1. a-SiO2 with a surface Si-CH3 concentration of 4.1 × 10¹⁴ cm⁻², etch step (*O)3Si(CH3) + HF(g) + NH3(g) → (*O)3SiF + CH4(g) + NH3(g) (HF replacing CH3, with NH3 as the proton's relay), reacting Si initially has nearest neighbors O at 1.61, 1.64 and 1.66 Å and C at 1.84 Å and loses its bond to the one at 1.84 Å, 1.45 nm² cell: r²SCAN+rVV10 (remark: not checked against measurements; one patch of a glass that a learned potential made; one site of one small amorphous model) coadsorption energy E_coads of both reactant molecules (negative = bound) -1.16 eV
2. Si(100)-(2×1), with one H on each dimer atom, etch step (*Ge)(*Si)(*SiH)SiF + HF(g) + H2O(g) → (*Si)(*SiH)SiF2 + *GeH + H2O(g) (HF breaking the Si-Ge back bond, with H2O as the proton's relay; Ge in place of one of the site's Si neighbours), 1.18 nm² cell: rev-vdW-DF2//r²SCAN+rVV10 (remark: not checked against measurements) coadsorption energy of the two molecules before reaction (negative = bound) -0.80 eV, E_rxn, isolated reactants to isolated products -0.58 eV, E(adsorbed products) − E(separated reactants) -0.88 eV, desorption energy of the product molecule 0.30 eV
3. Si0.5Ge0.5(100) with Si–OH and Ge–H on every dimer, alternating between the two sides of the row, etch step (*Ge)(*GeH)(*Si)Si(OH) + HF(g) + HF(g) → (*Ge)(*Si)SiF(OH) + *GeH2 + HF(g) (HF breaking the Si-Ge dimer bond, with a second HF as the proton's relay), 1.22 nm² surface cell, reaction at Si breaking its 2.46 Å bond, initial-state bond distances 1.66 Å (O), 2.36 Å (Si), 2.40 Å (Ge) and 2.46 Å (Ge): HSE06-D3(BJ)//r²SCAN+rVV10 with a ωB97M-V cluster correction (remark: not checked against measurements; one random arrangement of the alloy) coadsorption energy E_coads of both reactant molecules (negative = bound) -1.09 eV, E(separated products) − E(separated reactants) -1.49 eV, final-state energy relative to the separated reactants (products still adsorbed) -1.94 eV, desorption energy E_des of the volatile product 0.45 eV
4. β-Si3N4(10-10) with 4.5 NH2 and 4.5 NH per nm², etch step (*N)3Si(NH2) + HF(g) + HF(g) → (*N)2SiF(NH2) + *NH + HF(g) (HF breaking the Si-N back bond, with a second HF as the proton's relay), 1.32 nm² cell: r²SCAN+rVV10 (remark: not checked against measurements; a lower adsorbed state, with the proton already passed, may exist; a proton is already shared or passed in the adsorbed state) coadsorption energy E_coads of both reactant molecules (negative = bound) -1.98 eV
5. AlN(10-10) with each surface Al terminated by one F and each surface N by one H, etch step *AlF + *NH + HF(g) + H2O(g) → *AlF-F + *NH-H + H2O(g) (HF splitting its H-F bond over AlF and NH, with H2O as the proton's relay), supercell cross-section 0.93 nm²: r²SCAN+rVV10 (remark: not checked against measurements) coadsorption energy E_coads of both reactant molecules (negative = bound) -1.27 eV, E(separated products) − E(separated reactants) 0.85 eV, final-state energy relative to the separated reactants (products still adsorbed) 0.16 eV, desorption energy E_des of the volatile product 0.69 eV
6. H-terminated Ge(110) (one H per surface Ge atom), etch step (*Ge)(*GeH)2GeH + H2O(g) + H2O(g) → (*GeH)2GeH(OH) + *GeH + H2O(g) (H2O breaking the Ge-Ge back bond, with a second H2O as the proton's relay), supercell cross-section 1.36 nm²: rev-vdW-DF2//r²SCAN+rVV10 (remark: not checked against measurements) coadsorption energy E_coads of both reactant molecules (negative = bound) -0.50 eV, E(separated products) − E(separated reactants) 0.53 eV, reaction energy from separated reactants to separated products at the most favorable site found 0.48 eV, final-state energy relative to the separated reactants (products still adsorbed) 0.46 eV, desorption energy E_des of the volatile product 0.07 eV